| crystal | case | functional | remark | result |
|---|---|---|---|---|
| dissociation of adsorbed Ru(cyclo[C(CHCH3)CHCHCHCHCH])(CH2CHCHCH2) into Ru(CH2CHCHCH2)* and cyclo[C(CHCH3)CHCHCHCHCH]* on Ru(10-11) | - | rev-vdW-DF2 | this method puts whole depositions too far uphill; a bond is so stretched that an adsorbate may be little more than its pieces | reaction energy (each species adsorbed separately) -0.36 eV |
| low-density non-crystalline InGaZnO4 (mass density 4.75 g/cm³) | In atom (neighbours O at 2.03, 2.08, 2.10, 2.27 and 2.34 Å; nearest metal Zn at 2.93 Å; 2.61 Å from the defect) at interstitial H (charge +1; as a hydroxyl; nearest metals In at 2.6 Å, In at 2.6 Å, In at 3.0 Å, Ga at 3.0 Å and Zn at 3.3 Å) | r2SCAN | such values missed their lab check, which had only other elements; a learned potential made the glass | quadrupole coupling C_Q of ¹¹⁵In -362 MHz; field-gradient asymmetry η 0.80 |
| α-cristobalite SiO2(101) with 4.9 single silanols per nm² | reaction O-SiCl3* + H2O → O-SiCl2(OH)* + HCl (co-reactant's ligand exchange; following O-H* + SiCl4 → O-SiCl3* + HCl; the grafted Si is bonded to one O of the surface), 1.63 nm² cell | RPBE//r2SCAN+rVV10 | r2SCAN+rVV10 missed its lab check on barriers; a higher saddle may lie on the way | activation barrier (from the adsorbed state) 1.15 eV; transition-state energy (relative to the separated reactants) 0.76 eV; reverse barrier (from the adsorbed products) 1.09 eV |
| bare Si(100), with buckled dimers (p(2×2)) | surface Si atom (bonded to 3 Si, and to N of the adsorbate; 0.2 Å below the adsorbate-free surface's top heavy atom) beside intact adsorbed SiH3(NEt2), coverage 0.85 per nm² | HSE06 ΔSCF on r2SCAN+rVV10 geometries | its lab check passed, but had no case like this; at best metastable, as a reacted form is lower | core-level Si 2p3/2 binding energy (from the vacuum level of the adsorbate-free surface, calibrated to one measured line) 105.08 eV; core-level Si 2p3/2 binding-energy shift (relative to the substrate's own line) 0.79 eV |
| free-standing (001) slab of antipolar orthorhombic (Pbca) HfO2 with 6 cation layers | indexed on a 10.0 × 5.2 × 5.0 Å cell, at -1.5% biaxial strain, bare | r2SCAN on r2SCAN+rVV10 geometries | not checked against measurements | surface energy (mean of both faces, relative to the equally strained crystal) 1.97 J/m2; energy relative to the bulk monoclinic (P21/c) phase without strain 592.7 meV per cation; energy of the equally strained crystal that it was cut from relative to the bulk monoclinic (P21/c) phase without strain 75.6 meV per cation; magnitude of the difference between its faces' vacuum levels 0.00 eV |